NbNi6Sn (P4/mmm) by PET-OMat-S (machine-learned potential) (remark: without LO-TO splitting) → top optical phonon 256 cm-1